Within RPBE, a Ti-on-Al substitution (Ti(Al)) in L12 Al₃Sc in Pm-3m (remark: not checked against measurements) is found to have a strain sensitivity of the defect formation energy under [100] uniaxial tensile stress, signed maximum over orientations of -8 meV/%.